AlN (aluminum nitride), pair made of a N vacancy and C on the N site (V$_\text{N}$–C$_\text{N}$), charge 0, atom: N with 4 Al at 1.88 to 1.91 Å, 3.1 Å from the defect by PBEsol ΔSCF on r2SCAN geometries (remark: such values missed their lab check) => N 1s core-level shift relative to the perfect crystal 0.12 eV
gas-phase reaction Si(SiH3)F3 → Si(SiH3)F2 + F by a collision-limit estimate on ωB97M-V//PBE0-D3(BJ) (remark: not checked against measurements) => log10 of the upper limit to the high-pressure-limit rate constant (s⁻¹) at 200 °C -55.0, log10 of the upper limit to the high-pressure-limit rate constant (s⁻¹) at 300 °C -42.2, log10 of the upper limit to the high-pressure-limit rate constant (s⁻¹) at 400 °C -33.3
the reaction SiH3SiH* → SiH3* + SiH* on Si-terminated NbSi2(10-12) by RPBE//rev-vdW-DF2 (remark: not checked against measurements) => energy of reaction with all species adsorbed separately -0.37 eV
Ru on W's site in free-standing monolayer 2H-WS2 by dielectric-dependent range-separated hybrid r2SCAN (remark: such values missed their lab check) => (+2/+1) double donor level above the valence band 0.22 eV, (+2/+1) double donor level below the conduction band 2.70 eV, (+2/+1) charge transition level relative to the vacuum level -6.21 eV, (+1/0) donor level above the valence band 1.18 eV, (+1/0) donor level below the conduction band 1.75 eV, (+1/0) charge transition level relative to the vacuum level -5.25 eV